- wurtzite gallium nitride, Al–vacancy defect pair (Al_Ga–V_Ga), charge -3, C1 symmetry, local vibrational mode: the 2nd highest of 5 found about its light atoms, mostly of atoms other than the defect's Al: r²SCAN (remark: may lie within the host's longitudinal optical band) ν_harm(¹⁵N) − ν_harm(¹⁴N) for substitution of one N at a distance of 1.79 Å from the defect Al -15.3 cm-1